{"formula": "LiTaRuSi", "sg": "F-43m", "xc": "SevenNet-0 (machine-learned potential)", "E_f [eV/atom]": -0.30}
{"formula": "Mg3La", "sg": "No. 194", "case": "(0001) face, 10.5 Å film", "xc": "HSE06 hybrid DFT", "remark": "doubtful", "DOS within ~0.2 eV of E_F [states/eV per atom]": 0.664}
{"formula": "Pt3TaTeSe7", "case": "neutral Ta antisite on the Pt site (next to 6 Se) in a sheet, 36-atom cell", "xc": "MS-B86bl", "DOS within ~0.4 eV of E_F [states/eV per atom]": 0.168}
{"formula": "ordered Mg0.2Cd0.8O", "sg": "No. 82", "case": "(100) face, 3.9 Å film", "xc": "HSE06 hybrid DFT", "ionisation energy [eV]": 6.53}